First-principles data

nickel monoaluminide [Pm$\bar{3}$m, #221], [1$\bar{1}$1] step on the (110) surface, unreconstructed monatomic step, vicinal (4 3 $\bar{1}$) surface, terrace width 8.2 Å, Ni atom with coordination number 12 (cutoff 2.98 Å); PBEsol; displacement u$_{⊥}$ from the bulk lattice site (normal to the vicinal plane, positive outwards): 0.04 Å; mean bond-length relaxation (d − d$_{bulk}$)/d$_{bulk}$: 0.1 %; ε$_{d}$ − E$_{F}$ (occupied states only): -2.13 eV
Cu on V(110) in pseudomorphic registry; r2SCAN+rVV10; lower principal misfit strain (positive if stretched) (against its own fcc (111)): -3.5 %; higher principal misfit strain (positive if stretched) (against its own fcc (111)): 18.2 %; film strain from lattice misfit, bcc (110) at the same volume per atom as the unstrained state (positive for tension): 5.3 %
quartz (silica) [P3$_{2}$21, #154], chromium incorporated on the silicon sublattice (Cr$_{\mathrm{Si}}$), charge -1, spin 3/2, about C2 symmetry, nucleus: O with 2 Si at 1.60 to 1.63 Å, 3.62 Å from the atom with the most spin, mean of 2 alike; DD-PBE0 on HSE06 geometries; Fermi contact hyperfine coupling a$_{iso}$ of ¹⁷O: -0.54 MHz; anisotropic ¹⁷O hyperfine coupling constant b (A∥ = a + 2b): -0.23 MHz; nuclear quadrupole coupling constant of ¹⁷O: -5.68 MHz; spin-up minus spin-down electron count in the atom's Voronoi cell: 0.001 electrons
isolated Co adatom on Co(0001) with 0.25 ML of Ni substituted into the surface layer; transition-state theory on r2SCAN+rVV10 with RPBE's prefactor (remark: not checked against measurements; the added element's arrangement is assumed; only a scale, as the barrier is under 3 kT); hopping rate per path in the easiest direction at 400 °C: 1.8e+11 s⁻¹
(O$_{2}$)_i in a-InZnO (In:Zn = 1:2), at a site beside a void where it rests at charge 0 as a triplet O2 molecule, with O bonded to Zn at 2.17 Å, Zn at 2.43 Å, and O bonded to no metal, Fermi level at the conduction band minimum, against O2 gas; HISS (remark: a learned potential made the glass; not checked against measurements, and a related check on crystals missed; without dispersion; one site in one model); energy of formation for charge state 0: 1.23 eV; energy of formation for charge state -1: -0.27 eV; energy of formation for charge state -2: -0.81 eV
Zr3Al [Pm-3m], r2SCAN structure; LAK; average Fermi velocity: 4.05 ×10⁵ m/s
wurtzite ZnO with Be on 33.3% of the cation sites, stress-free, one quasi-random Zn32Be16O48 cell; LDA (remark: not checked against measurements); electromechanical coupling coefficient k_t²: 4.4 %
interstitial H in amorphous In-Ga-Zn oxide (In:Ga:Zn = 2:2:1), 168-atom sample no. 7; HISS (remark: a learned potential made the glass; the activation energy is too high, to judge by measurements); migration energy for long-range transport measured from the global-minimum site, charge state +1: 1.45 eV
amorphous form of In$_{2}$O$_{3}$, In atom (bonded to 5 O; 3.18 Å from the defect) at an O vacancy (charge +2; the missing O was bonded to 3 In; nearest metals In at 2.2 Å, In at 2.4 Å, In at 2.6 Å, In at 3.2 Å and In at 3.6 Å); r2SCAN (remark: not checked against measurements; a learned potential made the glass; without the cell's charged background, about 0.2 eV higher per unit of positive charge; with the core hole its sign may differ); In 1s XPS binding energy shift (initial-state approximation) referenced to the mean of all In sites in the defect-free film: 0.33 eV; initial-state contribution to the In 1s binding energy shift, referenced to the same atom with no defect present: 0.05 eV
isolated system of one neutral rubidium atom and one neutral barium atom, state: lowest found, energy reference: free atoms; scalar-relativistic r2SCAN (remark: not checked against measurements); interaction energy at a separation of 3.75 Å: -0.024 eV; interaction energy at a separation of 4 Å: -0.122 eV
an isolated pair of neutral B and Sc atoms, lowest electronic state found, spin-unrestricted; scalar-relativistic r2SCAN; net unpaired electron count at an internuclear distance of 0.35 Å: 0.00; net unpaired electron count at an internuclear distance of 0.4 Å: 0.00; net unpaired electron count at an internuclear distance of 0.45 Å: 0.00; net unpaired electron count at an internuclear distance of 0.5 Å: 0.00; net unpaired electron count at an internuclear distance of 0.6 Å: 0.00; net unpaired electron count at an internuclear distance of 0.7 Å: 0.00
an O vacancy with added 2 H near the interface of amorphous Al2O3 on amorphous InGa3Zn2O8, 0.4 Å into the amorphous Al2O3 from interface 2; HSE06 (remark: one site in one model; includes a wider rearrangement of the stack; a lower structure may be missing; not checked against measurements); E$_{b}$ relative to 2 free H atoms (positive if bound), at fixed charge q = +2: 4.70 eV; total detachment energy of 2 H to free atoms, Fermi level at the conduction band edge of amorphous InGa$_{3}$Zn$_{2}$O$_{8}$: 4.70 eV
bare Mo(110), bis(ethylbenzene)molybdenum adsorbed on a full inhibitor layer of butylphosphonic acid (bound by BuPO3H2 → PC4H10O3* + ½ H2; 5.9 per nm²), 1.54 nm² cell; rev-vdW-DF2//r2SCAN+rVV10 (remark: not checked against measurements); ΔE$_{ads}$ for the molecularly adsorbed state (negative = stable): -0.43 eV
adsorbate-free Ru (0001) facet, surface Ru atom (bonded to 9 Ru, and to 2 C and Mo of the adsorbate; 0.2 Å above the adsorbate-free surface's top heavy atom; one of 2 alike) beside reacted Mo(C6H6)2 (split into C12H10Mo (on Ru) and 2 × H (on Ru)), adsorbed at a surface density of 0.99 × 10¹⁴ per cm²; r2SCAN ΔSCF on r2SCAN+rVV10 geometries (remark: its lab check passed, but had no case like this; other products may be lower); BE(Ru 3d5/2) relative to the Fermi edge with single-line experimental calibration: 279.75 eV; binding energy offset of the ruthenium 3d5/2 photoemission peak from the substrate's own peak: -0.25 eV; Ru 3d5/2 initial-state shift vs. the substrate line: -0.26 eV; final-state component of the Ru 3d5/2 CLS (referenced to the substrate line): 0.01 eV
solid Ti(C11H19O4)2(NEt2)2 (C11H19O4 has SMILES CC(C)(C)OC(=O)C=C([O-])OC(C)(C)C), molecular crystal, space group P-1, 4 formula units per primitive cell, an ordered model of a disordered crystal; rev-vdW-DF2; mass density: 1.167 g/cm3
monoclinic hafnium oxide [P2$_{1}$/c, #14], copper in an interstitial position (Cu$_{\mathrm{i}}$), charge 0, spin 1/2, about C1 symmetry, nucleus: Hf with 7 O at 2.08 to 2.30 Å and 1 Cu at 2.57 Å, 2.57 Å from the atom with the most spin; HSE06 (remark: hardly checked against measurements for such a metal; this charge is never the stable one; the orbital term is left out, and may be large; the isotropic part lacks core polarization); hafnium-177 hyperfine interaction tensor eigenvalue closest to zero: 15.4 MHz; intermediate-magnitude principal value of the ¹⁷⁷Hf hyperfine tensor: 19.0 MHz; ¹⁷⁷Hf A-tensor eigenvalue of largest magnitude: 41.4 MHz
adsorbed Ni(CH$_{2}$CHCH$_{2}$)$_{2}$ + adsorbed H → adsorbed Ni(CH$_{2}$CHCH$_{2}$) + adsorbed CH$_{3}$CHCH$_{2}$ on Si-terminated NiSi$_{2}$(111); optB88-vdW//rev-vdW-DF2 (remark: this method puts whole depositions too far uphill); ΔE$_{r}$ (each adsorbed species calculated separately): -0.62 eV
gas-phase dissociative electron attachment e⁻ + SiMeF3 → SiMeF2⁻ + F; B2GP-PLYP-D3(BJ)//ωB97X-D3(BJ) (remark: not checked against measurements); minimum energy thermochemically required for the reaction at 0 K: 5.48 eV
alpha-Al2O3 [R-3c], C on Al's site next to C on Al's site, charge -2, atom: O with 3 Al at 1.74 to 1.82 Å, 2.0 Å from the defect; HSE06 ΔSCF on r2SCAN geometries (remark: such values missed their lab check); O 1s XPS chemical shift relative to the defect-free host: -2.05 eV
diamond cubic silicon, substitutional boron atom (B$_{\mathrm{Si}}$), in the q = -1 charge state; r2SCAN; d_B–Si (4 nearest Si): 2.08 Å; B–Si stretching force constant for the 4 nearest Si neighbors: 6.3 eV/Å²
bare Rh(111), surface Rh atom (bonded to 9 Rh, and to Al of the adsorbate; level with the adsorbate-free surface's top heavy atom) beside intact adsorbed AlCl3, coverage 1.01 per nm²; r2SCAN+rVV10 (remark: at best metastable, as a reacted form is lower); lower end of the Rh–Rh bond-length range: 2.64 Å; longest Rh-Rh bond distance: 2.75 Å; rhodium–aluminum bond distance to the adsorbate: 2.44 Å
gas-phase dissociation TiMeF2 → TiF2 + CH3; ωB97M-V//ωB97X-D3(BJ) (remark: not checked against measurements); BDE(0 K): 2.77 eV
zincblende Si$_{0.5}$Ge$_{0.5}$, manganese incorporated on the silicon sublattice (Mn$_{\mathrm{Si}}$), chemically ordered alloy, total spin moment of 2 μ_B in the +1 charge state and 3 μ_B in the 0 charge state; HSE06 (remark: may be a broken-symmetry spin state); donor level (+/0) above E$_{v}$: 0.09 eV; donor level (+/0) below E$_{c}$: 1.00 eV
gaseous In(C5Me5)Me, name: methyl(pentamethylcyclopentadienyl)indium; binary-encounter-Bethe (BEB) theory on Hartree-Fock orbitals with an ωB97M-V threshold (remark: not checked against measurements); maximum total electron ionization cross section σ$_{max}$: 31.7 Å²; peak position of the electron-impact ionization cross section: 72 eV
HBr-adsorbed AlN(10$\bar{1}$0) (surface density 9.7 HBr nm⁻², no preadsorbed species), removal of one surface atom as NH3(g), surface unit cell of 0.93 nm²; RPBE//r2SCAN+rVV10 (remark: not checked against measurements; a rebuilt layer, which a real surface needn't reach; an upper bound); energy of removal at the most favourable site found, using surface ligands where any are needed: 2.64 eV
CH$_{2}$OH* dissociation into HCHO* + H* on ScSi(010) (Sc/Si termination, c < a < b setting); optB88-vdW//rev-vdW-DF2 (remark: not checked against measurements); ΔE$_{r}$ (each adsorbed species calculated separately): -0.82 eV
ordered Mg$_{0.5}$Zn$_{0.5}$Ag [Fm$\bar{3}$m, #225]; r2SCAN with spin–orbit coupling (remark: not checked against measurements); (ħω_p)²: 79.1 eV²
Gd dopant on the Hf site at the 180° (100) domain wall in orthorhombic Pca2_1 HfO$_{2}$, tetragonal order parameter of equal sign on both sides, polar layers in registry, charge q = -1, defect at (0.5, 0, 0.5) referred to the nonpolar parent cell, 51 Å² of wall per defect, wall moves by O shifting within its tetrahedral cation cage; PBEsol on r2SCAN+rVV10 geometries (remark: not checked against measurements; the fixed cell favours places midway through a step; depends on the cell's width; uncorrected for its images' field, which can attract the wall); domain-wall step barrier through the defect, easier direction: 0.193 eV; activation energy for the domain wall to step through the defect (harder direction): 0.195 eV; E$_{a}$ for domain-wall motion past the defect (overall, easy direction): 0.371 eV; maximum cumulative energy rise as the domain wall passes the defect, harder direction: 0.374 eV
polar orthorhombic (space group No. 29) ZrO$_{2}$ with Sn on 6.25% of cation sites and uncompensated V_O on 1.56% of the O sublattice, zero external stress, one Zr$_{30}$Sn$_{2}$O$_{63}$ SQS supercell, one domain, index 1 for the long axis and 3 for the polar axis, pointing along P relative to fluorite; HSE06 (remark: not checked against measurements); piezoelectric charge coefficient (d33): -1.4 pm/V; piezoelectric charge coefficient (d31): -6.4 pm/V; piezoelectric charge coefficient (d32): -2.9 pm/V; piezoelectric charge coefficient (d15): -6.1 pm/V; piezoelectric charge coefficient (d24): 7.1 pm/V; effective piezoelectric coefficient d33,f of a clamped film along c: -3.70 pm/V
bare (110) face of tungsten, Mo(CO)6 adsorbed on a full inhibitor layer of iodoethane (bound by EtI → C2H4* + I* + ½ H2; 2.7 per nm²), less one molecule per cell,, 1.48 nm² surface unit cell; transition-state theory on r2SCAN+rVV10 (remark: not checked against measurements; the reference layer relaxed to a lower form; with estimated vibrations); decadic logarithm of the molecular desorption rate constant in s⁻¹ at 150 °C: 11.5
O vacancy in the vicinity of the a-InGaZnO$_{4}$/a-SiO$_{2}$ interface (model no. 2), at a depth of 0.5 Å in amorphous InGaZnO$_{4}$ from interface 2, with 2 In and 1 Si nearest neighbors; HISS (remark: one site in one model; shallow levels aren't counted; the defect moves or rebonds away from this site; a lower structure may be missing); stable charge q between the valence and conduction band edges of a-InGaZnO$_{4}$: 2 e
4H-silicon carbide, magnesium in an interstitial position (Mg$_{\mathrm{i}}$), best-case growth conditions for incorporation, μ_Mg = -0.01 eV with the elemental standard state as zero; r2SCAN with HSE06 band edges (remark: a lower state may be missing; not checked against measurements); E$_{form}$ at the VBM (q = +2): 2.03 eV; formation energy (E$_{F}$ = E$_{g}$/2): 5.17 eV